First-principles data

DFT-LDA gives a neutral Hg vacancy (site 3 of 3) in Cd2Hg3ZnTe6 [P3m1] (36-atom cell, from the pure elements) (remark: doubtful) an E_form of 1.4 eV.